SrRuO4 (space group I41/amd) by r²SCAN → rms displacement at 298 K (Sr, c) 0.086 Å, rms displacement at 298 K (Ru, c) 0.082 Å, rms displacement at 298 K (O, c) 0.115 Å
Rb6ReP4 (rubidium rhenium phosphide) (space group P6_3mc) by r2SCAN+rVV10 → energy above hull 0.0 meV/atom, cohesive energy 2.94 eV/atom, states at Fermi level 0.15 per eV per atom, unenhanced Sommerfeld coefficient 4.0 mJ/(mol K²), density 3.57 g/cm³